Calculated properties

Within r2SCAN+rVV10 on r2SCAN geometries, one impact of a neutral 50 eV Ar atom on hydroxylated monoclinic HfO2(001), with 7.6 bridging OH per nm², after adding 7.6 HF per nm² (incident along the normal, aimed at a point 0.1 Å from the highest Hf atom, on a line that passes 0.70 Å from F at the top and 1.99 Å from H at the top, slab at 0 K, at the moment of the greatest force on the projectile) (remark: not checked against measurements; one trajectory, not a mean) is found to have a potential energy (relative to the slab at rest and the projectile far away) of 13.76 eV. Within RPBE on r2SCAN geometries, one impact of a neutral 35 eV Ar atom on (100)-oriented Si slab with a 2×1 reconstruction and every dimer atom singly terminated by F (impinging along the normal 0.1 Å from the top atom (F), path 0.11 Å from F raised 1.5 Å above the top and 0.60 Å from Si at the top, 0 K substrate, snapshot at maximum force on the projectile) (remark: not checked against measurements; one trajectory, not a mean) is found to have a potential energy (relative to the slab at rest and the projectile far away) of 16.27 eV. Within r2SCAN+rVV10 on r2SCAN geometries, one impact of a neutral 50 eV Ar atom on β-Si3N4(0001) with 6.0 NH2 and 6.0 NH per nm², after adding 2.7 HCl per nm² (incident along the normal, on a line that passes 1.67 Å from Cl 1.9 Å above the top and 1.51 Å from H 0.5 Å above the top, slab at 0 K, at the moment of the greatest force on the projectile) (remark: not checked against measurements; one trajectory, not a mean) is found to have a potential energy (relative to the slab at rest and the projectile far away) of 12.30 eV. One impact of a neutral 50 eV Ar atom on clean (100) surface of copper (θ = 0°, trajectory passing 0.95 Å from one outermost Cu and 1.75 Å from a second outermost Cu, substrate at 0 K, snapshot at the projectile's peak force) was studied in r2SCAN+rVV10 on r2SCAN geometries (remark: not checked against measurements; one trajectory, not a mean), where its potential energy (relative to the slab at rest and the projectile far away) equals 19.58 eV.